Calculations on V₇CrGa₄N₄ (P3̄m1, no. 164) with PBEsol+DMFT at 600 K yield a magnetic ions' share of the states at the poorer edge of the gap by DMFT, taken as 0 if there is no gap or a wide band sets it of 0.00 %. Calculations on MnTe (F-43m) (double counting: fixed, bands: pbesol, kelvin: 600) with PBEsol+DMFT at 600 K with a fixed double counting yield a magnetic ions' share of the states at the poorer edge of the gap by DMFT, taken as 0 if there is no gap or a wide band sets it of 24 % and a mean lasting moment of the Mn atoms by DMFT of 4.32 μB. With r²SCAN+DMFT at 600 K with a fixed double counting, we obtain for LuFeC (P4₂/mmc, no. 131) (double counting: fixed, bands: r2scan, kelvin: 600) a magnetic ions' share of the states at the poorer edge of the gap by DMFT, taken as 0 if there is no gap or a wide band sets it of 0.00 %. With r²SCAN+DMFT at 600 K with a fixed double counting, we obtain for ScTiMn₄ (R3m, no. 160) (double counting: fixed, bands: r2scan, kelvin: 600) a magnetic ions' share of the states at the poorer edge of the gap by DMFT, taken as 0 if there is no gap or a wide band sets it of 0.00 %.